ZrNb5C5 [P-1]
functional: r2SCAN+SOC
mean density of states in a window of roughly ±0.4 eV centred on E$_F$: 0.357 states/eV per atom

HfMoFe$_4$ [F$\bar{4}$3m, #216], Sc substituting for Hf (Sc$_{\mathrm{Hf}}$), 1 in 4
functional: DFT-r2SCAN
mean density of states in a window of roughly ±0.4 eV centred on E$_F$: 0.803 states/eV per atom
electron spin polarization in an energy window around E$_F$: 36.26 %
maximum local spin moment: 2.588 Bohr magnetons

TaW$_3$N$_4$ [Pmm2, #25]
functional: HSE03
mean density of states in a window of roughly ±0.4 eV centred on E$_F$: 0.389 states/eV per atom

La$_3$Pt$_4$Ge$_2$Si$_2$ [Immm, #71]
functional: DFT-r2SCAN
mean density of states in a window of roughly ±0.4 eV centred on E$_F$: 0.598 states/eV per atom

CrFeCo$_2$ [I$\bar{4}$m2, #119]
functional: DFT-PBEsol
remark: doubtful
mean density of states in a window of roughly ±0.4 eV centred on E$_F$: 1.220 states/eV per atom
electron spin polarization in an energy window around E$_F$: -22.17 %
maximum local spin moment: 1.832 Bohr magnetons

InAlSeS [Cm, #8]
functional: DFT-HSE06
mean density of states in a window of roughly ±0.4 eV centred on E$_F$: 0.055 states/eV per atom

Ba$_2$TiNbO$_6$ [Fm$\bar{3}$m, #225], neutral Nb-site vacancy (V$_{\mathrm{Nb}}$), 40-atom cell
functional: DFT (LDA)
mean density of states in a window of roughly ±0.4 eV centred on E$_F$: 0.232 states/eV per atom

Rh2Ga5 [P-1], neutral B interstitial, 28-atom cell
functional: DFT-r2SCAN
mean density of states in a window of roughly ±0.4 eV centred on E$_F$: 0.249 states/eV per atom

Ag4Al7 [P1], Li substituting for Ag (site 2 of 4), 1 in 12
functional: HISS
mean density of states in a window of roughly ±0.4 eV centred on E$_F$: 0.245 states/eV per atom

Ta$_2$AlC MAX phase [P6$_3$/mmc, #194], Au substituting for Al (Au$_{\mathrm{Al}}$), 1 in 8
functional: AM05
mean density of states in a window of roughly ±0.4 eV centred on E$_F$: 0.358 states/eV per atom

Hf$_2$TaSSe$_5$, neutral Hf-site vacancy (V$_{\mathrm{Hf}}$) (next to 2 S and 4 Se) in a sheet, 27-atom cell
functional: BEEF-vdW
remark: doubtful
mean density of states in a window of roughly ±0.4 eV centred on E$_F$: 0.268 states/eV per atom

Sr2Au4ZnSi3 [C222], Ge substituting for Si (5-fold site), 1 in 9
functional: DFT-r2SCAN
mean density of states in a window of roughly ±0.4 eV centred on E$_F$: 0.368 states/eV per atom

Sr$_5$Au$_2$Sn$_5$ [C2/m, #12]
functional: r2SCAN+SOC
mean density of states in a window of roughly ±0.4 eV centred on E$_F$: 0.497 states/eV per atom

Ca$_2$Ga$_7$Ge [P$\bar{4}$m2, #115], neutral Ca-site vacancy (V$_{\mathrm{Ca}}$), 30-atom cell
functional: HSE03
mean density of states in a window of roughly ±0.4 eV centred on E$_F$: 0.220 states/eV per atom

Ba$_3$Fe$_2$InO$_9$ [P$\bar{3}$m1, #164], Cu substituting for Fe (Cu$_{\mathrm{Fe}}$), 1 in 4
functional: DFT-r2SCAN
mean density of states in a window of roughly ±0.4 eV centred on E$_F$: 0.329 states/eV per atom
maximum local spin moment: 2.791 Bohr magnetons

Cr3Si-type Mo$_3$Sn, Si substituting for Sn (Si$_{\mathrm{Sn}}$), 1 in 8
functional: DFT-PBEsol
mean density of states in a window of roughly ±0.4 eV centred on E$_F$: 0.565 states/eV per atom

La2CuO4 [Cmce], Cl substituting for O (6-fold site), 1 in 16
functional: MVS
mean density of states in a window of roughly ±0.4 eV centred on E$_F$: 0.136 states/eV per atom

A15 V$_3$Au [Pm$\bar{3}$n, #223], Ag substituting for vanadium (Ag$_{\mathrm{V}}$), 1 in 24
functional: DFT-HSE06
mean density of states in a window of roughly ±0.4 eV centred on E$_F$: 0.784 states/eV per atom

Heusler LiNi$_2$Ge [Fm$\bar{3}$m, #225], Pt substituting for Ni (Pt$_{\mathrm{Ni}}$), 1 in 16
functional: DFT-HSE06
mean density of states in a window of roughly ±0.4 eV centred on E$_F$: 0.442 states/eV per atom

Ca$_2$Pt$_3$AlGe$_4$ [P$\bar{4}$m2, #115]
functional: r2SCAN+SOC
mean density of states in a window of roughly ±0.4 eV centred on E$_F$: 0.384 states/eV per atom

D022 titanium trialuminide, W substituting for Ti (W$_{\mathrm{Ti}}$), 1 in 9
functional: r2SCAN+SOC
mean density of states in a window of roughly ±0.4 eV centred on E$_F$: 0.373 states/eV per atom

Sr$_3$In$_7$Ga$_4$ [P$\bar{1}$, #2], Hg substituting for In (Hg$_{\mathrm{In}}$) (5-fold site), 1 in 14
functional: HISS
mean density of states in a window of roughly ±0.4 eV centred on E$_F$: 0.305 states/eV per atom

MgAuSb [I$\bar{4}$m2, #119], Si substituting for Sb (Si$_{\mathrm{Sb}}$), under -2% of biaxial strain in the (001) plane, 1 in 8
functional: WC
mean density of states in a window of roughly ±0.4 eV centred on E$_F$: 0.127 states/eV per atom

Nb$_2$CrMn$_3$Ru$_6$ [C2/m, #12]
functional: DFT-r2SCAN
mean density of states in a window of roughly ±0.4 eV centred on E$_F$: 0.646 states/eV per atom
electron spin polarization in an energy window around E$_F$: 66.99 %
maximum local spin moment: 3.580 Bohr magnetons